{"compound": "(130)-oriented alpha-O8V2Zn3 surface", "method": "r2SCAN+rVV10", "remark": "about 0.3 eV less on a face of like energy", "depth of the conduction band minimum below the vacuum level in semilocal DFT [eV]": 5.24, "ionization potential (semilocal DFT) [eV]": 8.29}
{"compound": "CuInGeS4", "space_group": "I-4", "system": "(100) surface", "method": "r2SCAN+rVV10", "depth of the conduction band minimum below the vacuum level in semilocal DFT [eV]": 4.64, "ionization potential (semilocal DFT) [eV]": 6.36}
{"compound": "(11-20)-oriented BaF6Sn surface", "space_group": "R-3, #148", "method": "r2SCAN+rVV10", "depth of the conduction band minimum below the vacuum level in semilocal DFT [eV]": 3.61, "ionization potential (semilocal DFT) [eV]": 9.98}
{"compound": "(001)-oriented K2SnTe3 surface", "space_group": "Cmce, #64", "method": "r2SCAN+rVV10", "remark": "about 0.4 eV less on a face of like energy", "depth of the conduction band minimum below the vacuum level in semilocal DFT [eV]": 4.31, "ionization potential (semilocal DFT) [eV]": 5.51}
{"compound": "Ba2CdSe3", "space_group": "Pnma", "system": "(001) surface", "method": "r2SCAN+rVV10", "remark": "from the mean of two faces 1.1 eV apart", "depth of the conduction band minimum below the vacuum level in semilocal DFT [eV]": 2.84, "ionization potential (semilocal DFT) [eV]": 4.99}
{"compound": "(112)-oriented Ag2BeS4Si surface", "space_group": "I-4, #82", "method": "r2SCAN+rVV10", "remark": "from the mean of two faces 0.5 eV apart; a learned potential puts a cut that couldn't be used 0.10 J/m² lower", "depth of the conduction band minimum below the vacuum level in semilocal DFT [eV]": 3.62, "ionization potential (semilocal DFT) [eV]": 6.32}
{"compound": "Cs2PbO2", "space_group": "P-1", "system": "(011) surface", "method": "r2SCAN", "depth of the conduction band minimum below the vacuum level in semilocal DFT [eV]": 0.85, "ionization potential (semilocal DFT) [eV]": 3.00}
{"compound": "(001)-oriented β-O4SiSr2 surface", "method": "r2SCAN+rVV10", "remark": "about 1.3 eV more on a face of like energy", "depth of the conduction band minimum below the vacuum level in semilocal DFT [eV]": -0.92, "ionization potential (semilocal DFT) [eV]": 4.51}
{"compound": "(010)-oriented C2CaO6Sr surface", "space_group": "Pmc21, #26", "method": "r2SCAN+rVV10", "remark": "a learned potential puts a cut that couldn't be used 0.13 J/m² lower", "depth of the conduction band minimum below the vacuum level in semilocal DFT [eV]": 0.95, "ionization potential (semilocal DFT) [eV]": 6.40}
{"compound": "Ra3Y4O9", "space_group": "R-3", "system": "(01-12) surface", "method": "r2SCAN+rVV10", "remark": "the crystal distorts in a learned potential", "depth of the conduction band minimum below the vacuum level in semilocal DFT [eV]": 0.54, "ionization potential (semilocal DFT) [eV]": 4.30}
{"compound": "(001)-oriented As2F12Sr surface", "space_group": "P-4m2, #115", "method": "r2SCAN+rVV10", "depth of the conduction band minimum below the vacuum level in semilocal DFT [eV]": 4.40, "ionization potential (semilocal DFT) [eV]": 11.02}
{"compound": "BiMg2O2(AsO4)", "space_group": "Cmcm", "system": "(130) surface", "method": "r2SCAN+rVV10", "remark": "about 0.6 eV more on a face of like energy", "depth of the conduction band minimum below the vacuum level in semilocal DFT [eV]": 2.97, "ionization potential (semilocal DFT) [eV]": 7.03}
{"compound": "RaSr3Zr4O12", "space_group": "I4mm", "system": "(100) surface", "method": "r2SCAN+rVV10", "remark": "from the mean of two faces 1.4 eV apart; the crystal distorts in a learned potential", "depth of the conduction band minimum below the vacuum level in semilocal DFT [eV]": 1.06, "ionization potential (semilocal DFT) [eV]": 4.89}
{"compound": "(001)-oriented tetragonal OSZr surface", "space_group": "P4/nmm, #129", "method": "r2SCAN+rVV10", "depth of the conduction band minimum below the vacuum level in semilocal DFT [eV]": 5.70, "ionization potential (semilocal DFT) [eV]": 6.70}
{"compound": "(100)-oriented zircon LuO4V surface", "method": "r2SCAN+rVV10", "depth of the conduction band minimum below the vacuum level in semilocal DFT [eV]": 4.79, "ionization potential (semilocal DFT) [eV]": 8.11}
{"compound": "(001)-oriented scheelite GdO4V surface", "method": "r2SCAN", "depth of the conduction band minimum below the vacuum level in semilocal DFT [eV]": 4.24, "ionization potential (semilocal DFT) [eV]": 7.50}
{"compound": "Ga2SeS", "space_group": "P3m1", "system": "(0001) surface", "method": "r2SCAN+rVV10", "remark": "from the mean of two unlike faces", "depth of the conduction band minimum below the vacuum level in semilocal DFT [eV]": 4.08, "ionization potential (semilocal DFT) [eV]": 5.26}
{"compound": "(001)-oriented C2N2 surface", "space_group": "Pbca, #61", "method": "r2SCAN+rVV10", "remark": "about 0.5 eV more on a face of like energy", "depth of the conduction band minimum below the vacuum level in semilocal DFT [eV]": 4.11, "ionization potential (semilocal DFT) [eV]": 8.95}
{"compound": "(0001)-oriented Hf3Li4S8 surface", "space_group": "R-3m, #166", "method": "r2SCAN+rVV10", "depth of the conduction band minimum below the vacuum level in semilocal DFT [eV]": 3.03, "ionization potential (semilocal DFT) [eV]": 4.61}
{"compound": "(001)-oriented CaPr2Te4 surface", "space_group": "I-42d, #122", "method": "r2SCAN+rVV10", "remark": "about 0.5 eV less on a face of like energy; 4f levels left out", "depth of the conduction band minimum below the vacuum level in semilocal DFT [eV]": 3.29, "ionization potential (semilocal DFT) [eV]": 4.69}
{"compound": "(110)-oriented Al2Cu2STe3 surface", "space_group": "C2, #5", "method": "r2SCAN+rVV10", "remark": "from the mean of two faces 0.4 eV apart", "depth of the conduction band minimum below the vacuum level in semilocal DFT [eV]": 3.70, "ionization potential (semilocal DFT) [eV]": 5.11}
{"compound": "(010)-oriented AsO5V surface", "space_group": "P21/c, #14", "method": "r2SCAN", "depth of the conduction band minimum below the vacuum level in semilocal DFT [eV]": 5.93, "ionization potential (semilocal DFT) [eV]": 8.57}
{"compound": "(101)-oriented AlBeH5 surface", "space_group": "P21, #4", "method": "r2SCAN", "depth of the conduction band minimum below the vacuum level in semilocal DFT [eV]": 3.08, "ionization potential (semilocal DFT) [eV]": 7.33}
{"compound": "Rb2SnTeSe2", "space_group": "C2/m", "system": "(11-1) surface", "method": "r2SCAN+rVV10", "remark": "about 0.6 eV more on a face of like energy", "depth of the conduction band minimum below the vacuum level in semilocal DFT [eV]": 2.98, "ionization potential (semilocal DFT) [eV]": 4.70}
{"compound": "(0001)-oriented SbSiTe3 surface", "space_group": "R-3, #148", "method": "r2SCAN+rVV10", "depth of the conduction band minimum below the vacuum level in semilocal DFT [eV]": 4.02, "ionization potential (semilocal DFT) [eV]": 4.60}
{"compound": "(110)-oriented Hf2O7Y2 pyrochlore surface", "method": "r2SCAN", "depth of the conduction band minimum below the vacuum level in semilocal DFT [eV]": 2.15, "ionization potential (semilocal DFT) [eV]": 5.91}
{"compound": "LiCaP", "space_group": "Pnma", "system": "(210) surface", "method": "r2SCAN+rVV10", "remark": "about 1.7 eV less on a face of like energy", "depth of the conduction band minimum below the vacuum level in semilocal DFT [eV]": 2.58, "ionization potential (semilocal DFT) [eV]": 4.18}
{"compound": "(010)-oriented IO3SeTb surface", "space_group": "Pnma, #62", "method": "r2SCAN+rVV10", "remark": "4f levels left out", "depth of the conduction band minimum below the vacuum level in semilocal DFT [eV]": 3.09, "ionization potential (semilocal DFT) [eV]": 6.79}
{"compound": "(110)-oriented As4Ga2SnZn surface", "space_group": "I-42m, #121", "method": "r2SCAN+rVV10", "depth of the conduction band minimum below the vacuum level in semilocal DFT [eV]": 4.44, "ionization potential (semilocal DFT) [eV]": 5.08}
{"compound": "(20-1)-oriented Ga4O8Sn surface", "space_group": "C2/m, #12", "method": "r2SCAN+rVV10", "depth of the conduction band minimum below the vacuum level in semilocal DFT [eV]": 6.09, "ionization potential (semilocal DFT) [eV]": 9.01}
{"compound": "(100)-oriented CCs2O3 surface", "space_group": "P21/c, #14", "method": "r2SCAN+rVV10", "depth of the conduction band minimum below the vacuum level in semilocal DFT [eV]": -0.01, "ionization potential (semilocal DFT) [eV]": 4.04}
{"compound": "NdCuO2", "space_group": "R-3m", "system": "(01-12) surface", "method": "r2SCAN", "remark": "4f levels left out", "depth of the conduction band minimum below the vacuum level in semilocal DFT [eV]": 1.99, "ionization potential (semilocal DFT) [eV]": 4.64}